Computed values

Within PET-OMAD-S (machine-learned potential), a neutral P vacancy (site 2 of 2) in ZrP (space group R3m) (in the phosphorus-rich limit, using a cell of 28 atoms) is found to have a defect formation energy of 3.52 eV.